Computed values

SbOI3 (space group #12); r2SCAN+D3(BJ); near-Fermi-level density of states (DOS, window half-width ≈ 0.2 eV) 0.425 states/eV per atom
Pt4AgPdSi2 (space group #8); HSE; near-Fermi-level density of states (DOS, window half-width ≈ 0.2 eV) 0.281 states/eV per atom
Co4Pd3Pt2 (space group #12); GGA-PBEsol; near-Fermi-level density of states (DOS, window half-width ≈ 0.2 eV) 0.981 states/eV per atom; electron spin polarization in an energy window around EF -63.43 %; maximum spin magnetic moment on a single atom 1.947 μB
MgPd3 (space group #194); GGA-PBEsol; near-Fermi-level density of states (DOS, window half-width ≈ 0.2 eV) 1.066 states/eV per atom; Hill-averaged shear modulus GH 36.62 GPa; Young's modulus (Voigt–Reuss–Hill average) 101.5 GPa; C11 197.3 GPa; C12 142.3 GPa; C13 105.6 GPa
Nb2Mo2AgCu3 (space group #99); SG4; near-Fermi-level density of states (DOS, window half-width ≈ 0.2 eV) 0.793 states/eV per atom
TiRh2Al (space group #225), on the lattice of TiCo2Al; HSE; near-Fermi-level density of states (DOS, window half-width ≈ 0.2 eV) 0.413 states/eV per atom; average Fermi velocity 4.928 10⁵ m/s
Tl2CrF6 (space group #164); r²SCAN (remark: doubtful: the run may have ended in a false, metastable or unconverged electronic or spin state); near-Fermi-level density of states (DOS, window half-width ≈ 0.2 eV) 0.519 states/eV per atom; C11 33.83 GPa; C12 56.78 GPa; C13 24.81 GPa; C33 43.97 GPa; C44 0.69 GPa
TaW5 (space group #12); GGA-PBEsol; near-Fermi-level density of states (DOS, window half-width ≈ 0.2 eV) 0.380 states/eV per atom; Hill-averaged shear modulus GH 144.1 GPa; Young's modulus (Voigt–Reuss–Hill average) 373.3 GPa; VRH Poisson's ratio 0.296; longitudinal acoustic velocity (polycrystalline average) 5.100 km/s; vt (polycrystal) 2.747 km/s
Zr3S4Te2 (space group #156), at 4.5 GPa; vdW-DF2; near-Fermi-level density of states (DOS, window half-width ≈ 0.2 eV) 0.262 states/eV per atom
Ba2Pd2Al (space group #43); GGA-PBEsol; near-Fermi-level density of states (DOS, window half-width ≈ 0.2 eV) 0.683 states/eV per atom
Ag6Au2In (space group #71); SOGGA; near-Fermi-level density of states (DOS, window half-width ≈ 0.2 eV) 0.276 states/eV per atom
Ca2IrZnC (space group P4/mmm), at 15 GPa; DFT-LDA; near-Fermi-level density of states (DOS, window half-width ≈ 0.2 eV) 0.436 states/eV per atom
ZrW3 (space group #71); revTPSS; near-Fermi-level density of states (DOS, window half-width ≈ 0.2 eV) 0.668 states/eV per atom; average Fermi velocity 5.154 10⁵ m/s
Cd4Cu3 (space group #139); DFT-LDA; near-Fermi-level density of states (DOS, window half-width ≈ 0.2 eV) 0.259 states/eV per atom
TiC (space group P63/mmc), at 4 GPa; BLYP; near-Fermi-level density of states (DOS, window half-width ≈ 0.2 eV) 0.264 states/eV per atom; average Fermi velocity 4.026 10⁵ m/s
PtAg5 (space group #12); r²SCAN; near-Fermi-level density of states (DOS, window half-width ≈ 0.2 eV) 0.319 states/eV per atom
Y3PbC (space group #221), -1.6% biaxial strain in the (110) plane; TM; near-Fermi-level density of states (DOS, window half-width ≈ 0.2 eV) 0.451 states/eV per atom; energy difference ΔE with respect to the unstrained lattice 7.454 meV/atom; average in-plane normal stress (+ tensile, − compressive) -3.218 GPa
Ni3Cu5 (space group #99); GGA-PBEsol; near-Fermi-level density of states (DOS, window half-width ≈ 0.2 eV) 0.931 states/eV per atom
Ir3Te2 (space group R32), on the lattice of Pt3Te2; WC; near-Fermi-level density of states (DOS, window half-width ≈ 0.2 eV) 0.787 states/eV per atom
MgSn4N5 (space group #71); rev-vdW-DF2; near-Fermi-level density of states (DOS, window half-width ≈ 0.2 eV) 0.160 states/eV per atom
GdMn2Si2 (space group #139), +1.6% biaxial strain in the (001) plane; GGA-PBEsol; near-Fermi-level density of states (DOS, window half-width ≈ 0.2 eV) 0.545 states/eV per atom; electron spin polarization in an energy window around EF -15.92 %; maximum spin magnetic moment on a single atom 6.769 μB; energy difference ΔE with respect to the unstrained lattice 5.548 meV/atom; average in-plane normal stress (+ tensile, − compressive) 3.595 GPa
Sc4S3 (space group #65); GGA-PBEsol; near-Fermi-level density of states (DOS, window half-width ≈ 0.2 eV) 0.463 states/eV per atom
Sr2TaO4 (space group #139), +3% uniaxial strain along [100]; MS-B86bl; near-Fermi-level density of states (DOS, window half-width ≈ 0.2 eV) 0.369 states/eV per atom; energy difference ΔE with respect to the unstrained lattice 9.107 meV/atom; uniaxial normal stress (compression negative) 6.364 GPa
Pt2CuAgGa4 (space group Pm); GGA-PBEsol; near-Fermi-level density of states (DOS, window half-width ≈ 0.2 eV) 0.283 states/eV per atom